DFT results

With HSE06, we obtain for Mg4FeSTe4 [I-4] (remark: doubtful) a calculated band-gap energy of 2.69 eV.

Calculations on BaSrY2O5 [P-1] with r²SCAN yield a volume of 16.7 Å³/atom.

Calculations on cubic Sn3P4 [P-43m, No. 215] with PBEsol yield a volume of 24.2 Å³/atom.

Calculations on rhombohedral Hg3ZnSTe3 [R3m, No. 160] with HSE06 yield an elastic constant C33 of 77.75 GPa, an elastic constant C44 of 12.96 GPa, a Poisson's ratio (Voigt–Reuss–Hill average) of 0.335, an aggregate compressional wave velocity VP of 3.051 km s⁻¹, a polycrystalline shear wave velocity of 1.519 km s⁻¹ and a θD^el of 161.3 K.